First-principles data

| Crystal | Symmetry | System | Theory | Remark | Effective mass of electrons [mₑ] |
|---|---|---|---|---|---|
| TiSc₂SrO₆ | R32 | - | PBEsol | - | 1.07 |
| ordered Ga₀.₈Al₀.₂As | R3m | - | PBE | - | 0.02 |
| SnPbF₂I₂ | P4mm | - | r²SCAN | - | 0.39 |
| MoHfO₅ | Pm | ε_biax = +3% in the (001) plane | PBE | doubtful: the k-points may have missed a band edge, or a crossing of bands | 1.40 |